Calculated properties

intermetallic Nb4Mo3Cr (#123) | DFT-r2SCAN | energy of formation: 0.0 eV/atom
intermetallic Ca5Al3 (#140) | DFT-r2SCAN | volume: 31 Å³/atom
intermetallic HfPt4Al3 (#166) | DFT-r2SCAN | plasma frequency: 4.85 eV | rms Fermi velocity: 6.82 ×10⁵ m/s | resistivity times mean free path: 15.9 ×10⁻¹⁶ Ω m² | lowest plasma frequency: 4.20 eV | highest plasma frequency: 5.15 eV | resistivity times mean free path along best axis: 14.7 ×10⁻¹⁶ Ω m²
Mg2Au2Ga3 (C2/m) | DFT-r2SCAN | plasma frequency: 6.41 eV | rms Fermi velocity: 10.4 ×10⁵ m/s | resistivity times mean free path: 13.1 ×10⁻¹⁶ Ω m² | lowest plasma frequency: 5.70 eV | highest plasma frequency: 6.77 eV | resistivity times mean free path along best axis: 12.1 ×10⁻¹⁶ Ω m²
antimony sulfate (Sb2(SO4)3) (#148) | DFT-r2SCAN | electron mass (in the ab plane): 2.9 m_e | electron mass (along c): 2.7 m_e
manganese thiogallate (MnGa2S4) (#121) | DFT-r2SCAN | mean electron mass: 0.36 m_e
SrRhPdBi2 (P21/m) | r²SCAN+rVV10 | field gradient Vzz (Pd): 3.71 ×10²¹ V/m² | field gradient's asymmetry (Pd): 0.78 | quadrupole coupling size (Pd): 59.2 MHz | highest NQR line (Pd): 16.2 MHz
intermetallic Ti3Ni2RhGa3 (#189) | DFT-r2SCAN | site moments (Ti): 0.27 μB | site moments (Ni): 0.22 μB | site moments (Rh): 0.04 μB
Ca2Ag2Si (calcium silver silicide) (#15) | DFT-r2SCAN | electrons per atom (filled shells, Ag 4d): 9.8 | band centre from the Fermi level (filled shells, Ag 4d): -5.51 eV | electrons per atom (filled shells, Si 3p): 4.0 | band centre from the Fermi level (filled shells, Si 3p): -2.37 eV
intermetallic Tm5Mg24 (#217) | DFT-r2SCAN | mean Bader charge (Tm): 0.83 e
KTmS2 (potassium thulium sulfide) (#166) | DFT-r2SCAN | nearest neighbours (Tm–S): 2.72 Å | nearest neighbours (K–S): 3.17 Å
oxygen difluoride (OF2) (#62) | r²SCAN+rVV10 | mean Bader basin volume (O): 11.3 Å³ | mean Bader basin volume (F): 14.0 Å³
In5S5Cl (#11) | DFT-r2SCAN | shear modulus: 19.3 GPa | Young's modulus: 49.5 GPa | Poisson ratio: 0.28 | density: 4.76 g/cm³ | hydrostatic bulk modulus: 36.1 GPa | universal anisotropy index: 0.76
EuPtGe (europium platinum germanide) (#198) | DFT-r2SCAN | wavelength (dip in reflectance): 700 nm | reflectance (dip in reflectance): 47 %
RhTeI (#11) | r²SCAN+rVV10 | hole density of states mass: 2.2 m_e | effective density of valence states at 300 K: 8.4e+19 per cm³ | distance to the next valence band: 0.35 eV
Co2HfNb4Se12 (C2/m) | r²SCAN+rVV10 | states at Fermi level with spin-orbit coupling: 0.17 per eV per atom
intermetallic La2Ru2Cu (#71) | DFT-r2SCAN | interband ε2 (0.5 eV): 42 | interband ε2 (0.75 eV): 36 | interband ε2 (1 eV): 31 | interband ε2 (1.25 eV): 26 | interband ε2 (1.5 eV): 25 | interband ε2 (2 eV): 25
triple perovskite NaBa3Ir2O9 (#194) | DFT-r2SCAN | electron density of states mass: 12 m_e | effective density of conduction states at 300 K: 1e+21 per cm³ | distance to the next conduction band of its spin: 0.00 eV | hole mass: 4.2 m_e | hole density of states mass: 4.7 m_e | effective density of valence states at 300 K: 2.6e+20 per cm³
intermetallic La8RhIrPt2 (#10) | DFT-r2SCAN | elastic constant (C44): 5.9 GPa | elastic constant (C55): 16.0 GPa | elastic constant (C66): 23.4 GPa | elastic constant (C15): -4.2 GPa | elastic constant (C25): -0.8 GPa | elastic constant (C35): 1.3 GPa
Ag3Mg2USe6 (silver magnesium uranium selenide) (#12) | DFT-r2SCAN | hole mass (at 8° from c): 0.64 m_e | hole mass (along b): 1.6 m_e | hole mass (at 8° from the normal to the bc plane): 1.8 m_e
Sc6Mg2ON (#225) | DFT-r2SCAN | reflectance (450 nm): 39 % | reflectance (550 nm): 49 % | reflectance (633 nm): 46 % | reflectance (650 nm): 45 %
intermetallic Mg2Pd2CuZn5 (#127) | DFT-r2SCAN | interband ε2 (0.5 eV): 107 | interband ε2 (0.75 eV): 104 | interband ε2 (1 eV): 62 | interband ε2 (1.25 eV): 39 | interband ε2 (1.5 eV): 24 | interband ε2 (2 eV): 12
Y3Ni7Rh2 (R-3m) | DFT-r2SCAN | mean spins with what they induce (Rh): 0.46 μB
GdPdPtIn (P63mc) | DFT-r2SCAN | reflectance (450 nm): 40 % | reflectance (550 nm): 41 % | reflectance (633 nm): 53 % | reflectance (650 nm): 55 %
Nb2VGe2 (niobium vanadium germanide) (#127) | DFT-r2SCAN | interband ε2 (0.5 eV): 63 | interband ε2 (0.75 eV): 58 | interband ε2 (1 eV): 44 | interband ε2 (1.25 eV): 34 | interband ε2 (1.5 eV): 27 | interband ε2 (2 eV): 20
KLaS4 (potassium lanthanum sulfide) (#125) | r²SCAN+rVV10 | mean electron mass: 0.69 m_e
Ba5Si8O21 (#15) | DFT-HSE06 | calculated least direct gap: 6.30 eV | calculated band gap with spin-orbit coupling: 6.30 eV
AgSn2TeSe3 (#166) | DFT-HSE06 | calculated band gap: 0.0 eV
intermetallic CrRhGa2 (#225) | DFT-r2SCAN | nearest neighbours (Cr–Ga): 2.63 Å | nearest neighbours (Rh–Ga): 2.63 Å
NdYCl3 (neodymium yttrium chloride) (#12) | r²SCAN+rVV10 | energy of formation: -2.2 eV/atom
Sc4GePTe2 (#10) | DFT-r2SCAN | unscreened plasma energy of free electrons: 3.17 eV | least unscreened plasma energy over polarisations: 2.46 eV | lowest plasmon: 16.77 eV | sunlight absorbed by an opaque piece: 60 % | daylight through a 10 nm film: 39 % | width of hyperbolic range: 0.08 eV
Hf2PdPt3 (P4mm) | DFT-r2SCAN | field gradient Vzz (Pd): -9.11 ×10²¹ V/m² | field gradient's asymmetry (Pd): 0.00 | quadrupole coupling size (Pd): 145 MHz | highest NQR line (Pd): 43.6 MHz